DFT results

V2TiGaN2 (space group P6_3/mmc), compare: mixture / LDA against the same mixture relaxed again / ΔE_LDA vs. competing-phase mixture: -21 meV per atom